sulfur grain boundary diffusion in fcc iridium at the Σ9 (114)[1$\bar{1}$0] symmetric tilt GB by RPBE (remark: the same calculation in r2SCAN missed its lab check) => migration energy of the substitutional sulfur–iridium vacancy complex along [1$\bar{1}$0] 1.35 eV, migration energy of the substitutional sulfur–iridium vacancy complex along [22$\bar{1}$] 2.49 eV, E$_m$^[1$\bar{1}$0] (S interstitial/interstitialcy) 0.80 eV, E$_m$^[22$\bar{1}$] (S interstitial/interstitialcy) 3.16 eV